Calculated properties

Formula  Symmetry  System  Method  Remark  Result
Mg2Hg4SSe5  P3m1  -1% biaxial strain in the (0001) plane  r²SCAN  -  cell length a 4.253 Å; lattice constant c 21.16 Å; mass density 6.402 g cm⁻³; average nearest-neighbor distance 2.595 Å; smallest first-neighbour distance of selenium 2.571 Å; longest Se–X distance (X = first-shell neighbor) 2.680 Å
YScGa₂N₄  I4̄m2, no. 119  -  r²SCAN  -  CBM effective mass 0.50 m₀
Cu₄Al₂InBS₈  C2, no. 5  -  GGA-PBEsol  -  calculated minimum vertical band gap 1.323 eV
MoIr₂Co  Amm2, no. 38  -  GGA-PBEsol  -  wavenumber of the lowest-lying optical phonon at the Brillouin zone centre (negative if imaginary) 115.9 cm-1
Ni₃Cd₄  R3̄m, no. 166  -  optB88-vdW  -  density of states within about 0.2 eV of the Fermi energy 0.528 states/eV per atom
Sc6PtS2  P-62m  -  PET-OMAD-S (machine-learned potential)  -  volume 18.4 Å3/atom
Mg₄ZrAg₅  P4/mmm, no. 123  biaxially strained by +0.5% in the (110) plane  SevenNet-0 (machine-learned potential)  -  E(ε) − E(0) 0.235 meV atom⁻¹; mean in-plane stress σ∥ (positive = tensile) 0.388 GPa
Au₅Al  P4/mmm, no. 123  -  PET-OMat-S (machine-learned potential)  -  volume 17.6 Å3/atom
AgIn₃Sb₂Te₂  P4̄m2, no. 115  -  vdW-DF-C09  without LO-TO splitting  highest phonon wavenumber at q = 0 (without LO–TO splitting) 183 cm-1
Ru3Zn  Imm2  -  r²SCAN  -  density of states within about 0.2 eV of the Fermi energy 0.950 states/eV per atom; mean magnitude of the group velocity on the Fermi surface 3.144 10⁵ m/s
Zr₃GeO₈  I4̄2m, no. 121  P = 3 GPa  HSE  -  CBM effective mass 1.19 m₀
BeSiN₂  Pca2₁, no. 29  -  r²SCAN  -  ΔE relative to the Pna21 configuration 110.8 meV atom⁻¹
Mg₂TiO₄  Imma, no. 74  biaxially strained by -2.4% in the (010) plane  PET-OMAD-S (machine-learned potential)  -  E(ε) − E(0) 10.98 meV atom⁻¹; mean in-plane stress σ∥ (positive = tensile) -6.817 GPa
TiSe₃  Cmcm, no. 63  -  rev-vdW-DF2  without LO-TO splitting  highest phonon wavenumber at q = 0 (without LO–TO splitting) 314 cm-1
Ruddlesden-Popper Ba2ZrO4  I4/mmm  +1.5% shear strain between [001] and [100]  rigid-ion Morse (force field)  -  E(ε) − E(0) 0.355 meV atom⁻¹; shear stress σs 0.445 GPa
NiAg  Pmma, no. 51  -  HISS  doubtful: the cell isn't fully relaxed  density of states within about 0.2 eV of the Fermi energy 0.263 states/eV per atom; spin polarization near the Fermi level -3.35 %; largest local magnetic moment (spin contribution) 1.017 Bohr magnetons
CsCl-type CoSi  Pm3̄m, no. 221  uniaxial strain ε = -1.6% along [001]  GGA-PBEsol  -  magnetic moment 0.23 μ_B/atom
S2As2O9  P21/c  -  r2SCAN+D3(BJ)  -  wavenumber of the lowest-lying optical phonon at the Brillouin zone centre (negative if imaginary) 24.94 cm-1
Zr₂Co₂Li  Immm, no. 71  -  GGA-PBEsol  -  volume 15.2 Å3/atom
YSc₂GaN₄  P1, no. 1  ordered, space group Cm, 46% unlike pairs  GGA-PBEsol  doubtful: it relaxed to a cell whose proportions differ from the given one's by over 8%  volume 11.7 Å3/atom
Ta5MoSi2  P-4m2  -  GGA-PBEsol  -  formation energy from the elements -0.35 eV atom⁻¹
B13C2  R-3m  -  PET-MAD-S 1.6 (machine-learned potential)  -  C44 82.31 GPa; Poisson's ratio (Voigt–Reuss–Hill average) 0.238; aggregate compressional wave velocity VP 11.68 km s⁻¹; transverse elastic wave velocity in the polycrystal 6.846 km s⁻¹; Debye temperature derived from elastic moduli 1158 K
KBaAs  F4̄3m, no. 216  constrained to the KBaSb lattice  r²SCAN  -  Poisson's ratio (Voigt–Reuss–Hill average) 0.206; aggregate compressional wave velocity VP 2.738 km s⁻¹; transverse elastic wave velocity in the polycrystal 1.665 km s⁻¹; Debye temperature derived from elastic moduli 152.1 K
KBa₂O₆Br  R3̄, no. 148  constrained to the KBa₂O₆I lattice  r²SCAN  -  median optical excitation energy 8.996 eV
CsTiI₃  P6₃/mmc, no. 194  -  HSE12  -  largest local magnetic moment (spin contribution) 1.635 Bohr magnetons
Mo2Cu3  P4/nmm  on the lattice of Ta2Cu3  GGA-PBEsol  -  density of states within about 0.2 eV of the Fermi energy 0.672 states/eV per atom
orthorhombic AgCNS  Pnnm  +2% uniaxial strain along [001]  rSCAN  -  CBM effective mass 0.77 m₀
PtAl₄Ge  P4/mmm, no. 123  -  BEEF-vdW  -  wavenumber of the lowest-lying optical phonon at the Brillouin zone centre (negative if imaginary) 97.65 cm-1
HgMoO₄  P2/c, no. 13  -  r²SCAN  -  calculated minimum vertical band gap 2.215 eV
Ti₂W₂Co₂NiPt  Cmmm, no. 65  biaxially strained by -1% in the (001) plane  r²SCAN  -  density of states within about 0.2 eV of the Fermi energy 0.893 states/eV per atom; E(ε) − E(0) 2.387 meV atom⁻¹; mean in-plane stress σ∥ (positive = tensile) -2.814 GPa
Co₂NiPd₂Al₅  P1̄, no. 2  -  SOGGA  doubtful: it includes the strain energy of another functional's geometry  formation energy from the elements -0.68 eV atom⁻¹
ordered Mg₀.₄Hg₀.₄Zn₀.₂Te  R3m, no. 160  ordered, space group R3m, 12% unlike pairs  OFR2  -  harmonic average of the effective mass of holes over crystal directions 0.164 m₀